First-principles data

The (210) facet of anti-ReO3 copper nitride (Cu termination above Cu2N, from the bulk band edges) was studied in HSE, where its ionization potential equals 5.3 eV. Within r2SCAN+rVV10, the (101) facet of AgMg2GaSe4 [I-42m, #121] (half a layer of Ag termination above Se) is found to have a filled surface states above valence top of 0.37 eV and a tensile surface stress averaged over directions of 0.0 N/m. The (01-18) facet of As2Te2Se [R-3m, #166] (Te termination above As, from the bulk band edges) was studied in r2SCAN+rVV10, where its ionization potential equals 5.0 eV. The (10-1) facet of KYGeS4 [P21, #4] (Y termination above S, from the bulk band edges) was studied in r2SCAN+rVV10, where its electron affinity equals 2.8 eV. Ba3V2O7 [I4/mmm, #139] was studied in r2SCAN+U, where its volume equals 14 Å³/atom. A nitrogen substitutional on oxygen in GeSiO4 [P3121, #152] (6c site (0.13, 0.72, 0.79), most favorable growth conditions for this defect) was studied in r2SCAN with HSE06 band edges, where its formation energy with Fermi level in mid gap equals 3.17 eV. Within r²SCAN, the (110) surface of SrPt2 [Fd-3m] (ending in Pt over SrPt and, on the other side, ending in SrPt over Pt) is found to have a mean surface energy of 1.39 J/m² and a mean tensile surface stress averaged over directions of 0.5 N/m. Within r2SCAN with HSE06 band edges, a vacancy on the oxygen sublattice in LSO (LSO) (8f (0.09, 0.49, 0.14)) (remark: further charges may be stable) is found to have an emission width at 300 K (electron capture at charge +1) of 0.77 eV. The (20-1) surface of C10H14N2O8P2Zn2 [P21/c] (ending in H (out of C2H) over O (out of CH2O2), H (out of HNO), P (out of CP), HO (out of ZnCH3O), ZnCH2 (out of ZnCH3O), C (out of CP), NO (out of HNO), CH2O (out of CH2O2), C2H, 2 C (out of C2H) and CH2O2, from the bulk band edges) was studied in r2SCAN+rVV10, where its electron affinity equals 3.8 eV. Within r2SCAN+rVV10, the (110) facet of K2AgBi [Cmcm, #63] (K termination above Bi) is found to have a surface energy of 0.4 J/m2. La on Sr's site in Sr4Se3S [R-3m] (site 6c at 0 0 0.38, in the growth that favours it most) was studied in r2SCAN+rVV10 with HSE06 band edges (remark: further charges may be stable), where its formation energy with Fermi level in mid gap equals -0.73 eV. The (11-21) facet of TaCrSi [P-62m, #189] (2 Si termination above 2 Ta and, on the other side, CrSi termination above Ta) was studied in r²SCAN, where its mean surface energy equals 2.72 J/m² and its mean tensile surface stress averaged over directions equals 1.8 N/m. A complex of a vacancy on the silicon sublattice and a fluorine substitutional on oxygen in hafnium silicate [I41/amd, #141] was studied in PBE0 (remark: F_O–v_Si can rearrange into a lower defect; v_Si(-4) may not be converged; v_Si can rearrange into a lower defect), where its binding energy (positive if they attract) (F_O(+1) + v_Si(-4) → F_O–v_Si(-3)) equals 3.44 eV. Experiment gives HfO2 (phase not stated) an electron affinity of 2.5 eV. Within r²SCAN, the (101) facet of t-hafnium oxide (O termination above O and 2 Hf, from the bulk band edges) is found to have an electron affinity of 2.3 eV. Within r²SCAN, the (001) facet of chalcopyrite zinc germanium arsenide [I-42d, #122] (half a layer of As termination above ZnGe) is found to have a surface energy of 0.8 J/m2. The (001) facet of Ba2Nd2Co4O11 [Pmmm, #47] (Co2O3 termination above 2 O, from the bulk band edges) was studied in r²SCAN (remark: 4f levels left out), where its electron affinity equals 5.3 eV. Within r2SCAN+rVV10 with HSE06 band edges, a vacancy on the selenium sublattice in cristobalite-like germanium diselenide [I-42d, #122] is found to have a transition level above valence band (+2/0) of 0.17 eV, a transition level below conduction band (+2/0) of 2.20 eV, a transition level above valence band (0/-1) of 1.37 eV, a transition level below conduction band (0/-1) of 1.00 eV, a transition level above valence band (-1/-2) of 1.55 eV and a transition level below conduction band (-1/-2) of 0.82 eV. The (001) surface of EuPdIn2 [Cmcm] (ending in In over EuPd) was studied in r²SCAN, where its moment within spheres of topmost atoms (Eu) equals 6.82 μB. A nickel substitutional on lutetium in LuBiO3 [Pnma, #62] was studied in r2SCAN with HSE06 band edges, where its transition level above valence band (+1/0) equals 0.41 eV, its transition level below conduction band (+1/0) equals 3.55 eV, its transition level above valence band (0/-1) equals 0.61 eV, its transition level below conduction band (0/-1) equals 3.35 eV, its transition level above valence band (-1/-3) equals 2.95 eV and its transition level below conduction band (-1/-3) equals 1.01 eV. Electron self-trapping in Cs3LiTi7O16 [P1, #1] was studied in r²SCAN, where its trapping energy equals 0.56 eV, its level below conduction band equals 1.49 eV and its distortion energy equals 0.93 eV. The (10-10) facet of LiDySn [P63mc, #186] (Li2Sn2 termination above Dy) was studied in r²SCAN, where its work function equals 3.8 eV. The (111) surface of LaRh3B [Pm-3m] (ending in half a plane of B over LaRh3) was studied in r²SCAN, where its outer atoms move out from slab middle (B) equals -0.26 Å. Within r2SCAN with HSE06 band edges, a gold substitutional on gallium in β-gallium oxide (Wyckoff 4i, at 0.34 0 0.19 in direct coordinates) is found to have a transition level above valence band (-1/-2) of 3.55 eV and a transition level below conduction band (-1/-2) of 0.63 eV. Within DD-RSH-CAM, the hydrogen interstitial in In2AlN3 [Cmc21, #36] is found to have a transition level above valence band (+1/0) of 2.30 eV and a transition level below conduction band (+1/0) of 0.02 eV.